DFT results

crystal & symmetry & theory & elastic Debye temperature θD [K] \\
\hline
ordered Al0.8Ga0.2N & I-4m2 & DFT (r2SCAN) & 868.7 \\